Q: What does DFT (LDA) give for FeRh3Al2 in P4/mmm (-2.4% biaxial strain in the (001) plane)?
A: The net spin moment is 0.6 μ_B/atom.

Q: What does PET-OMat-S (machine-learned potential) give for ordered InMo₀.₅W₀.₅N₃ in R3?
A: The atomic volume is 12 Å3/atom.

Task: estimate the PET-OMat-S (machine-learned potential) result for Ti₂VMoC₄ in C2/m (remark: without LO-TO splitting).
Answer: ω_max(Γ) 721 cm^-1

Task: estimate the DFT (LDA) result for Ca2NbO4 in I4/mmm.
Answer: theoretical VBM–CBM gap 0.0 eV

Q: What does rev-vdW-DF2 give for VWSe₂Te₂ in P6̄m2?
A: The atomic volume is 23 Å3/atom.

Q: What does DFT (r2SCAN) give for YGa₁₂ in Fm3̄m?
A: The bulk modulus B is 60 GPa.

Q: What does hybrid DFT (HSE06) give for TiOBr in Pmmn (remark: doubtful: it includes the strain energy of another functional's geometry)?
A: The formation enthalpy is -2.2 eV per atom.

Task: estimate the DFT (r2SCAN) result for HfZrIr2Co2In2 in P-4m2.
Answer: atomic volume 16 Å3/atom